amorphous InGaZnO4 of low density (5.53 g/cm³), O atom (bonded to 1 In and 2 Ga at 1.84 to 2.18 Å), defect-free, quenched sample 2 / r2SCAN with semicore states (remark: such values missed their lab check; a learned potential made the glass) / quadrupole coupling C_Q of ¹⁷O 4.81 MHz